DFT results

PET-OMat-S (machine-learned potential) run on ScVC2 (R-3m), -1.2% (10-10) biaxial strain finished: volume = 10.4 Å³ per atom
PET-MAD-S 1.6 (machine-learned potential) run on SrSnSe2 (Imma) finished: volume = 29.2 Å³ per atom